compound  case  method  remark  result
a-GaZnO (Ga:Zn = 5:1)  O atom (neighbours Ga at 1.83 Å (which has 4 O), Ga at 1.91 Å (5 O), Zn at 2.03 Å (5 O)), defect-free quenched configuration #6, spectral broadening 1 eV, measured ZnO peak used as the energy calibration standard  LAK with a full core hole on r2SCAN geometries  such values missed their lab check; a learned potential made the glass  onset energy of the oxygen K-edge NEXAFS spectrum at the 0.25 Mb level 532.07 eV; centroid energy of the O K-edge absorption spectrum between 528 and 548 eV 538.62 eV; photon energy of the 1st of 3 absorption maxima at the oxygen K edge 533.7 eV; E_peak (O K-edge XAS, 2nd of 3 peaks) 537.5 eV; O K-edge XAS peak energy E_peak (3rd of 3) 541.2 eV
a-InGaZnO (In:Ga:Zn = 1:1:4)  O atom (neighbours Zn at 1.90 Å (which has 5 O), Zn at 1.90 Å (4 O), Zn at 1.94 Å (4 O)), defect-free quenched configuration #5, spectral broadening 1 eV, measured ZnO peak used as the energy calibration standard  r2SCAN with half a core hole  such values missed their lab check; a learned potential made the glass  onset energy of the oxygen K-edge NEXAFS spectrum at the 0.25 Mb level 531.63 eV; centroid energy of the O K-edge absorption spectrum between 528 and 548 eV 538.84 eV; photon energy of the 1st of 2 absorption maxima at the oxygen K edge 535.3 eV; E_peak (O K-edge XAS, 2nd of 2 peaks) 544.0 eV
a-InZnO (In:Zn = 1:1)  O atom (neighbours Zn at 1.94 Å (which has 4 O), Zn at 1.98 Å (5 O), In at 2.11 Å (5 O), In at 2.21 Å (6 O)), defect-free quenched configuration #6, spectral broadening 1 eV, measured ZnO peak used as the energy calibration standard  r2SCAN with half a core hole  such values missed their lab check; a learned potential made the glass  onset energy of the oxygen K-edge NEXAFS spectrum at the 0.25 Mb level 532.13 eV; centroid energy of the O K-edge absorption spectrum between 528 and 548 eV 538.83 eV; photon energy of the 1st of 3 absorption maxima at the oxygen K edge 534.4 eV; E_peak (O K-edge XAS, 2nd of 3 peaks) 537.0 eV; O K-edge XAS peak energy E_peak (3rd of 3) 544.5 eV
a-InZnO (In:Zn = 1:2)  O atom (neighbours Zn at 1.92 Å (which has 4 O), Zn at 1.93 Å (4 O), In at 2.08 Å (6 O)), defect-free quenched configuration #4, spectral broadening 1 eV, measured ZnO peak used as the energy calibration standard  r2SCAN with a full core hole  such values missed their lab check; a learned potential made the glass  onset energy of the oxygen K-edge NEXAFS spectrum at the 0.25 Mb level 531.55 eV; centroid energy of the O K-edge absorption spectrum between 528 and 548 eV 538.35 eV; photon energy of the 1st of 3 absorption maxima at the oxygen K edge 534.1 eV; E_peak (O K-edge XAS, 2nd of 3 peaks) 537.8 eV; O K-edge XAS peak energy E_peak (3rd of 3) 541.4 eV
a-InGaO (In:Ga = 1:5)  O atom (of those within 4 Å) whose 1s level changes most at an O vacancy (charge +2)  LAK with a full core hole on r2SCAN geometries  such values missed their lab check; a learned potential made the glass; some sites aren't minima in HSE06; most sites include a lasting rearrangement of the glass  mean O K-edge onset energy of the 4 sites coordinated by 2 In and 2 Ga (at a cross section of 0.25 Mb, 1 eV broadening, aligned to the experimental ZnO peak) 532.47 eV; mean O K-edge onset energy of the 6 sites coordinated by 1 In and 2 Ga (at a cross section of 0.25 Mb, 1 eV broadening, aligned to the experimental ZnO peak) 532.16 eV; normalized first moment of the O K-edge absorption spectrum over 528–548 eV (1 eV broadening, calibrated to the measured ZnO peak, 38-site average) 538.56 eV; lowest of 38 site-resolved oxygen K-edge absorption centroids (taken from 528 to 548 eV, spectra broadened by 1 eV and calibrated to the experimental ZnO peak) 537.95 eV; O K-edge absorption centroid (528–548 eV, 1 eV broadening, calibrated to the measured ZnO peak, maximum over 38 sites) 539.16 eV; site-to-site variation (1σ) in the O K-edge XAS centroid energy across 38 sites 0.25 eV
a-InZnO (In:Zn = 5:1)  O atom (neighbours Zn at 1.93 Å (which has 4 O), Zn at 1.99 Å (4 O), In at 2.07 Å (6 O)), defect-free quenched configuration #2, spectral broadening 1 eV, measured ZnO peak used as the energy calibration standard  r2SCAN with half a core hole  such values missed their lab check; a learned potential made the glass  onset energy of the oxygen K-edge NEXAFS spectrum at the 0.25 Mb level 531.12 eV; centroid energy of the O K-edge absorption spectrum between 528 and 548 eV 538.36 eV; photon energy of the 1st of 5 absorption maxima at the oxygen K edge 533.6 eV; E_peak (O K-edge XAS, 2nd of 5 peaks) 535.8 eV; O K-edge XAS peak energy E_peak (3rd of 5) 539.5 eV; 4th peak energy in O K-XANES (of 5 peaks) 543.5 eV
a-GaZnO (Ga:Zn = 2:1)  O atom (of a hydroxyl; neighbours Ga at 1.85 Å (which has 4 O), Ga at 2.09 Å (5 O); H at 0.987 Å; 0.99 Å from the defect) at interstitial H (charge +1; as a hydroxyl; nearest metals Ga at 2.3 Å, Ga at 2.4 Å, Ga at 2.6 Å, Zn at 2.6 Å and Zn at 3.0 Å), 1 eV broadening applied, energy calibrant: measured ZnO peak  r2SCAN with a full core hole  such values missed their lab check; a learned potential made the glass  onset energy of the oxygen K-edge NEXAFS spectrum at the 0.25 Mb level 533.38 eV; centroid energy of the O K-edge absorption spectrum between 528 and 548 eV 539.73 eV; photon energy of the 1st of 3 absorption maxima at the oxygen K edge 534.8 eV; E_peak (O K-edge XAS, 2nd of 3 peaks) 538.1 eV; O K-edge XAS peak energy E_peak (3rd of 3) 541.0 eV
a-InGaO (In:Ga = 2:1)  O atom (neighbours In at 2.06 Å (which has 6 O), In at 2.09 Å (5 O), In at 2.12 Å (6 O), In at 2.36 Å (6 O)), defect-free quenched configuration #4, spectral broadening 1 eV, measured ZnO peak used as the energy calibration standard  r2SCAN with a full core hole  such values missed their lab check; a learned potential made the glass  onset energy of the oxygen K-edge NEXAFS spectrum at the 0.25 Mb level 531.71 eV; centroid energy of the O K-edge absorption spectrum between 528 and 548 eV 538.62 eV; photon energy of the 1st of 4 absorption maxima at the oxygen K edge 533.3 eV; E_peak (O K-edge XAS, 2nd of 4 peaks) 536.7 eV; O K-edge XAS peak energy E_peak (3rd of 4) 539.7 eV; 4th peak energy in O K-XANES (of 4 peaks) 545.5 eV
a-InGaZnO (In:Ga:Zn = 2:1:3)  O atom (neighbours Ga at 1.84 Å (which has 4 O), Zn at 2.00 Å (5 O), Zn at 2.05 Å (4 O), Ga at 2.14 Å (5 O)), defect-free quenched configuration #7, spectral broadening 1 eV, measured ZnO peak used as the energy calibration standard  r2SCAN with a full core hole  such values missed their lab check; a learned potential made the glass  onset energy of the oxygen K-edge NEXAFS spectrum at the 0.25 Mb level 531.83 eV; centroid energy of the O K-edge absorption spectrum between 528 and 548 eV 538.79 eV; photon energy of the 1st of 2 absorption maxima at the oxygen K edge 533.4 eV; E_peak (O K-edge XAS, 2nd of 2 peaks) 538.4 eV
a-InGaZnO (In:Ga:Zn = 1:4:1)  O atom (neighbours Ga at 1.82 Å (which has 4 O), Ga at 1.84 Å (4 O), Ga at 2.11 Å (5 O)), defect-free quenched configuration #2, spectral broadening 1 eV, measured ZnO peak used as the energy calibration standard  r2SCAN with a full core hole  such values missed their lab check; a learned potential made the glass  onset energy of the oxygen K-edge NEXAFS spectrum at the 0.25 Mb level 532.35 eV; centroid energy of the O K-edge absorption spectrum between 528 and 548 eV 538.60 eV; photon energy of the 1st of 2 absorption maxima at the oxygen K edge 534.2 eV; E_peak (O K-edge XAS, 2nd of 2 peaks) 538.2 eV
a-InGaZnO (In:Ga:Zn = 1:2:1)  O atom (neighbours Ga at 1.84 Å (which has 4 O), Zn at 2.00 Å (4 O), In at 2.07 Å (6 O)), defect-free quenched configuration #6, spectral broadening 1 eV, measured ZnO peak used as the energy calibration standard  LAK with a full core hole on r2SCAN geometries  such values missed their lab check; a learned potential made the glass  onset energy of the oxygen K-edge NEXAFS spectrum at the 0.25 Mb level 531.79 eV; centroid energy of the O K-edge absorption spectrum between 528 and 548 eV 538.47 eV; photon energy of the 1st of 3 absorption maxima at the oxygen K edge 533.6 eV; E_peak (O K-edge XAS, 2nd of 3 peaks) 540.5 eV; O K-edge XAS peak energy E_peak (3rd of 3) 546.2 eV
amorphous InGaZnO₄ generated with a cooling rate of 3 K/ps  O atom (neighbours Ga at 1.89 Å (which has 5 O), Zn at 1.95 Å (4 O), In at 2.16 Å (6 O)), defect-free quenched configuration #8, spectral broadening 1 eV, measured ZnO peak used as the energy calibration standard  LAK with a full core hole on r2SCAN geometries  such values missed their lab check; a learned potential made the glass  onset energy of the oxygen K-edge NEXAFS spectrum at the 0.25 Mb level 531.93 eV; centroid energy of the O K-edge absorption spectrum between 528 and 548 eV 538.69 eV; photon energy of the 1st of 3 absorption maxima at the oxygen K edge 533.5 eV; E_peak (O K-edge XAS, 2nd of 3 peaks) 536.3 eV; O K-edge XAS peak energy E_peak (3rd of 3) 546.5 eV
a-InGaZnO (In:Ga:Zn = 10:1:1)  O atom (neighbours In at 2.16 Å (which has 5 O), In at 2.18 Å (5 O), Zn at 2.22 Å (5 O), In at 2.29 Å (6 O); 2.15 Å from the defect) at an O vacancy (charge +2; the missing O was bonded to 2 In and 1 Zn; nearest metals Zn at 1.7 Å, In at 2.5 Å, In at 2.6 Å, In at 3.4 Å and In at 3.5 Å), 1 eV broadening applied, energy calibrant: measured ZnO peak  LAK with a full core hole on r2SCAN geometries  such values missed their lab check; a learned potential made the glass  onset energy of the oxygen K-edge NEXAFS spectrum at the 0.25 Mb level 531.06 eV; centroid energy of the O K-edge absorption spectrum between 528 and 548 eV 537.89 eV; photon energy of the 1st of 3 absorption maxima at the oxygen K edge 532.9 eV; E_peak (O K-edge XAS, 2nd of 3 peaks) 537.2 eV; O K-edge XAS peak energy E_peak (3rd of 3) 539.4 eV
a-InZnO (In:Zn = 2:1)  O atom (of a hydroxyl; neighbours Zn at 2.13 Å (which has 5 O), In at 2.17 Å (6 O), In at 2.27 Å (6 O); H at 0.978 Å; 0.98 Å from the defect) at interstitial H (charge +1; as a hydroxyl; nearest metals Zn at 2.4 Å, In at 2.5 Å, Zn at 2.5 Å, In at 2.9 Å and Zn at 3.1 Å), 1 eV broadening applied, energy calibrant: measured ZnO peak  r2SCAN with a full core hole  such values missed their lab check; a learned potential made the glass  onset energy of the oxygen K-edge NEXAFS spectrum at the 0.25 Mb level 533.52 eV; centroid energy of the O K-edge absorption spectrum between 528 and 548 eV 539.32 eV; photon energy of the 1st of 3 absorption maxima at the oxygen K edge 536.6 eV; E_peak (O K-edge XAS, 2nd of 3 peaks) 538.5 eV; O K-edge XAS peak energy E_peak (3rd of 3) 543.7 eV
amorphous In-Ga oxide (In:Ga = 1:2)  O atom (neighbours Ga at 1.84 Å (which has 5 O), Ga at 1.88 Å (5 O), In at 2.04 Å (5 O)), defect-free, quenched sample 1, 1 eV broadening, energy scale calibrated to ZnO's measured peak  r2SCAN with half a core hole  such values missed their lab check; a learned potential made the glass  onset energy of the oxygen K-edge NEXAFS spectrum at the 0.25 Mb level 531.96 eV; centroid energy of the O K-edge absorption spectrum between 528 and 548 eV 539.67 eV; photon energy of the 1st of 3 absorption maxima at the oxygen K edge 533.5 eV; E_peak (O K-edge XAS, 2nd of 3 peaks) 540.7 eV; O K-edge XAS peak energy E_peak (3rd of 3) 544.7 eV
a-InGaZnO (In:Ga:Zn = 2:1:2)  O atom (neighbours Ga at 1.98 Å (which has 5 O), Zn at 2.00 Å (4 O), In at 2.10 Å (5 O), Zn at 2.13 Å (5 O)), defect-free quenched configuration #6, spectral broadening 1 eV, measured ZnO peak used as the energy calibration standard  r2SCAN with half a core hole  such values missed their lab check; a learned potential made the glass  onset energy of the oxygen K-edge NEXAFS spectrum at the 0.25 Mb level 531.63 eV; centroid energy of the O K-edge absorption spectrum between 528 and 548 eV 538.90 eV; photon energy of the 1st of 2 absorption maxima at the oxygen K edge 535.4 eV; E_peak (O K-edge XAS, 2nd of 2 peaks) 540.1 eV
a-InGaZnO (In:Ga:Zn = 3:2:1)  O atom (neighbours Ga at 1.82 Å (which has 4 O), In at 2.13 Å (6 O), In at 2.19 Å (6 O); 3.36 Å from the defect) at an O vacancy (charge +2; the missing O was bonded to 1 In and 2 Ga; nearest metals In at 2.3 Å, Ga at 2.3 Å, Ga at 2.4 Å, In at 2.9 Å and In at 3.4 Å), 1 eV broadening applied, energy calibrant: measured ZnO peak  r2SCAN with a full core hole  such values missed their lab check; a learned potential made the glass; includes a lasting rearrangement of the glass  onset energy of the oxygen K-edge NEXAFS spectrum at the 0.25 Mb level 531.89 eV; centroid energy of the O K-edge absorption spectrum between 528 and 548 eV 538.14 eV; photon energy of the 1st of 5 absorption maxima at the oxygen K edge 533.8 eV; E_peak (O K-edge XAS, 2nd of 5 peaks) 536.5 eV; O K-edge XAS peak energy E_peak (3rd of 5) 538.4 eV; 4th peak energy in O K-XANES (of 5 peaks) 541.6 eV
amorphous In-Ga-Zn oxide (In:Ga:Zn = 3:1:1)  O atom (neighbours Zn at 1.88 Å (which has 4 O), Zn at 1.97 Å (4 O), In at 2.09 Å (5 O)), defect-free, quenched sample 6, 1 eV broadening, energy scale calibrated to ZnO's measured peak  r2SCAN with half a core hole  such values missed their lab check; a learned potential made the glass  onset energy of the oxygen K-edge NEXAFS spectrum at the 0.25 Mb level 530.72 eV; centroid energy of the O K-edge absorption spectrum between 528 and 548 eV 538.51 eV; photon energy of the 1st of 4 absorption maxima at the oxygen K edge 533.2 eV; E_peak (O K-edge XAS, 2nd of 4 peaks) 537.1 eV; O K-edge XAS peak energy E_peak (3rd of 4) 538.5 eV; 4th peak energy in O K-XANES (of 4 peaks) 540.2 eV
amorphous In-Ga-Zn oxide (In:Ga:Zn = 3:1:2)  mean spectrum of 8 random O atoms, defect-free, quenched sample 5, 1 eV broadening, energy scale calibrated to ZnO's measured peak  r2SCAN with a full core hole  such values missed their lab check; a learned potential made the glass  onset energy of the oxygen K-edge NEXAFS spectrum at the 0.25 Mb level 531.69 eV; centroid energy of the O K-edge absorption spectrum between 528 and 548 eV 538.49 eV; O K-edge NEXAFS peak energy (sole peak) 534.5 eV
a-InGaZnO (In:Ga:Zn = 2:1:1)  O atom (neighbours Zn at 1.99 Å (which has 4 O), Zn at 2.04 Å (4 O), In at 2.11 Å (4 O), In at 2.23 Å (6 O)), defect-free quenched configuration #8, spectral broadening 1 eV, measured ZnO peak used as the energy calibration standard  r2SCAN with a full core hole  such values missed their lab check; a learned potential made the glass  onset energy of the oxygen K-edge NEXAFS spectrum at the 0.25 Mb level 532.22 eV; centroid energy of the O K-edge absorption spectrum between 528 and 548 eV 538.07 eV; O K-edge NEXAFS peak energy (sole peak) 535.3 eV
amorphous Ga-Zn oxide (Ga:Zn = 1:2)  O atom (neighbours Ga at 1.79 Å (which has 4 O), Zn at 1.87 Å (4 O), Zn at 1.93 Å (4 O)), defect-free, quenched sample 2, 1 eV broadening, energy scale calibrated to ZnO's measured peak  r2SCAN with half a core hole  such values missed their lab check; a learned potential made the glass  onset energy of the oxygen K-edge NEXAFS spectrum at the 0.25 Mb level 532.33 eV; centroid energy of the O K-edge absorption spectrum between 528 and 548 eV 539.05 eV; photon energy of the 1st of 2 absorption maxima at the oxygen K edge 536.9 eV; E_peak (O K-edge XAS, 2nd of 2 peaks) 544.6 eV
a-InGaZnO (In:Ga:Zn = 1:3:2)  O atom (neighbours Ga at 1.84 Å (which has 4 O), Zn at 2.01 Å (4 O), In at 2.05 Å (5 O)), defect-free quenched configuration #5, spectral broadening 1 eV, measured ZnO peak used as the energy calibration standard  LAK with a full core hole on r2SCAN geometries  such values missed their lab check; a learned potential made the glass  onset energy of the oxygen K-edge NEXAFS spectrum at the 0.25 Mb level 531.92 eV; centroid energy of the O K-edge absorption spectrum between 528 and 548 eV 538.51 eV; photon energy of the 1st of 2 absorption maxima at the oxygen K edge 537.8 eV; E_peak (O K-edge XAS, 2nd of 2 peaks) 544.6 eV
amorphous In-Zn oxide (In:Zn = 1:5)  O atom (neighbours Zn at 1.94 Å (which has 4 O), Zn at 1.95 Å (4 O), Zn at 2.02 Å (4 O), In at 2.23 Å (6 O); 3.99 Å from the defect) at an O vacancy (charge 0; the missing O was bonded to 2 In and 2 Zn; nearest metals In at 1.2 Å, Zn at 2.0 Å, In at 2.5 Å, Zn at 2.7 Å and Zn at 3.6 Å), 1 eV broadening, energy scale calibrated to ZnO's measured peak  r2SCAN with half a core hole  such values missed their lab check; a learned potential made the glass  onset energy of the oxygen K-edge NEXAFS spectrum at the 0.25 Mb level 531.89 eV; centroid energy of the O K-edge absorption spectrum between 528 and 548 eV 538.75 eV; photon energy of the 1st of 3 absorption maxima at the oxygen K edge 534.7 eV; E_peak (O K-edge XAS, 2nd of 3 peaks) 537.6 eV; O K-edge XAS peak energy E_peak (3rd of 3) 544.2 eV
a-InGaZnO (In:Ga:Zn = 2:3:1)  O atom (neighbours Ga at 1.85 Å (which has 4 O), Ga at 2.00 Å (5 O), In at 2.10 Å (6 O)), defect-free quenched configuration #8, spectral broadening 1 eV, measured ZnO peak used as the energy calibration standard  r2SCAN with half a core hole  such values missed their lab check; a learned potential made the glass  onset energy of the oxygen K-edge NEXAFS spectrum at the 0.25 Mb level 531.98 eV; centroid energy of the O K-edge absorption spectrum between 528 and 548 eV 539.09 eV; photon energy of the 1st of 2 absorption maxima at the oxygen K edge 534.6 eV; E_peak (O K-edge XAS, 2nd of 2 peaks) 541.5 eV
amorphous Ga-Zn oxide (Ga:Zn = 1:1)  O atom (neighbours Ga at 1.80 Å (which has 4 O), Zn at 1.95 Å (4 O), Zn at 1.98 Å (4 O); 3.4 Å from the defect) at an O vacancy (charge 0; the missing O was bonded to 2 Ga and 1 Zn; nearest metals Ga at 1.5 Å, Ga at 1.7 Å, Zn at 2.5 Å, Ga at 3.5 Å and Ga at 3.8 Å), 1 eV broadening, energy scale calibrated to ZnO's measured peak  r2SCAN with half a core hole  such values missed their lab check; a learned potential made the glass  onset energy of the oxygen K-edge NEXAFS spectrum at the 0.25 Mb level 531.97 eV; centroid energy of the O K-edge absorption spectrum between 528 and 548 eV 538.99 eV; photon energy of the 1st of 3 absorption maxima at the oxygen K edge 535.0 eV; E_peak (O K-edge XAS, 2nd of 3 peaks) 538.2 eV; O K-edge XAS peak energy E_peak (3rd of 3) 543.2 eV
a-InGaZnO (In:Ga:Zn = 2:2:1)  O atom (neighbours Zn at 2.05 Å (which has 4 O), In at 2.14 Å (6 O), In at 2.15 Å (5 O), In at 2.18 Å (6 O)), defect-free quenched configuration #8, spectral broadening 1 eV, measured ZnO peak used as the energy calibration standard  LAK with a full core hole on r2SCAN geometries  such values missed their lab check; a learned potential made the glass  onset energy of the oxygen K-edge NEXAFS spectrum at the 0.25 Mb level 531.72 eV; centroid energy of the O K-edge absorption spectrum between 528 and 548 eV 538.34 eV; photon energy of the 1st of 2 absorption maxima at the oxygen K edge 534.0 eV; E_peak (O K-edge XAS, 2nd of 2 peaks) 539.1 eV
amorphous In-Zn oxide (In:Zn = 1:3)  O atom (neighbours Zn at 1.90 Å (which has 3 O), Zn at 2.01 Å (4 O), Zn at 2.02 Å (4 O), Zn at 2.04 Å (4 O); 2.41 Å from the defect) at an O vacancy (charge +2; the missing O was bonded to 4 Zn; nearest metals Zn at 1.9 Å, Zn at 2.1 Å, Zn at 2.4 Å, Zn at 2.9 Å and Zn at 2.9 Å), 1 eV broadening, energy scale calibrated to ZnO's measured peak  r2SCAN with half a core hole  such values missed their lab check; a learned potential made the glass  onset energy of the oxygen K-edge NEXAFS spectrum at the 0.25 Mb level 531.80 eV; centroid energy of the O K-edge absorption spectrum between 528 and 548 eV 538.85 eV; photon energy of the 1st of 4 absorption maxima at the oxygen K edge 535.4 eV; E_peak (O K-edge XAS, 2nd of 4 peaks) 539.4 eV; O K-edge XAS peak energy E_peak (3rd of 4) 542.2 eV; 4th peak energy in O K-XANES (of 4 peaks) 546.5 eV
a-InGaO (In:Ga = 1:1)  O atom (neighbours Ga at 1.79 Å (which has 4 O), In at 2.11 Å (5 O), In at 2.12 Å (6 O)), defect-free quenched configuration #5, spectral broadening 1 eV, measured ZnO peak used as the energy calibration standard  r2SCAN with a full core hole  such values missed their lab check; a learned potential made the glass  onset energy of the oxygen K-edge NEXAFS spectrum at the 0.25 Mb level 531.93 eV; centroid energy of the O K-edge absorption spectrum between 528 and 548 eV 538.47 eV; photon energy of the 1st of 3 absorption maxima at the oxygen K edge 533.7 eV; E_peak (O K-edge XAS, 2nd of 3 peaks) 536.9 eV; O K-edge XAS peak energy E_peak (3rd of 3) 541.4 eV
a-GaZnO (Ga:Zn = 1:5)  O atom (neighbours Zn at 1.89 Å (which has 4 O), Zn at 1.96 Å (4 O), Zn at 1.99 Å (4 O), Zn at 2.00 Å (4 O)), defect-free quenched configuration #1, spectral broadening 1 eV, measured ZnO peak used as the energy calibration standard  r2SCAN with a full core hole  such values missed their lab check; a learned potential made the glass  onset energy of the oxygen K-edge NEXAFS spectrum at the 0.25 Mb level 532.48 eV; centroid energy of the O K-edge absorption spectrum between 528 and 548 eV 538.69 eV; photon energy of the 1st of 2 absorption maxima at the oxygen K edge 534.5 eV; E_peak (O K-edge XAS, 2nd of 2 peaks) 543.5 eV
In₂O₃ in the amorphous phase  O atom (neighbours In at 2.09 Å (which has 5 O), In at 2.15 Å (5 O), In at 2.19 Å (5 O), In at 2.31 Å (6 O)), defect-free quenched configuration #7, spectral broadening 1 eV, measured ZnO peak used as the energy calibration standard  r2SCAN with half a core hole  such values missed their lab check; a learned potential made the glass  onset energy of the oxygen K-edge NEXAFS spectrum at the 0.25 Mb level 531.20 eV; centroid energy of the O K-edge absorption spectrum between 528 and 548 eV 538.71 eV; photon energy of the 1st of 2 absorption maxima at the oxygen K edge 533.0 eV; E_peak (O K-edge XAS, 2nd of 2 peaks) 540.2 eV
amorphous In-Ga-Zn oxide (In:Ga:Zn = 1:1:2)  O atom (neighbours Zn at 1.95 Å (which has 4 O), Zn at 1.99 Å (5 O), Zn at 2.06 Å (5 O), In at 2.16 Å (6 O)), defect-free, quenched sample 6, 1 eV broadening, energy scale calibrated to ZnO's measured peak  LAK with a full core hole on r2SCAN geometries  such values missed their lab check; a learned potential made the glass  onset energy of the oxygen K-edge NEXAFS spectrum at the 0.25 Mb level 531.79 eV; centroid energy of the O K-edge absorption spectrum between 528 and 548 eV 538.85 eV; photon energy of the 1st of 4 absorption maxima at the oxygen K edge 533.6 eV; E_peak (O K-edge XAS, 2nd of 4 peaks) 538.1 eV; O K-edge XAS peak energy E_peak (3rd of 4) 541.2 eV; 4th peak energy in O K-XANES (of 4 peaks) 543.1 eV
amorphous In-Ga-Zn oxide (In:Ga:Zn = 5:1:6)  O atom (neighbours Ga at 1.85 Å (which has 4 O), Zn at 2.10 Å (4 O), Zn at 2.11 Å (4 O), In at 2.48 Å (6 O); 1.64 Å from the defect) at an O vacancy (charge +2; the missing O was bonded to 1 In, 1 Ga and 2 Zn; nearest metals Zn at 1.9 Å, Zn at 2.2 Å, Ga at 2.4 Å, In at 2.6 Å and Zn at 3.1 Å), 1 eV broadening, energy scale calibrated to ZnO's measured peak  r2SCAN with a full core hole  such values missed their lab check; a learned potential made the glass  onset energy of the oxygen K-edge NEXAFS spectrum at the 0.25 Mb level 531.91 eV; centroid energy of the O K-edge absorption spectrum between 528 and 548 eV 538.18 eV; photon energy of the 1st of 3 absorption maxima at the oxygen K edge 533.6 eV; E_peak (O K-edge XAS, 2nd of 3 peaks) 535.9 eV; O K-edge XAS peak energy E_peak (3rd of 3) 538.7 eV